crystal	symmetry	method	result
CaCd2ZnO4	Pm	SevenNet-0 (machine-learned potential)	shear modulus (Hill average) 20.82 GPa; Young's modulus (Hill average) 57.89 GPa
Rb₂BrI	P4/mmm	PBE	static permittivity 10.2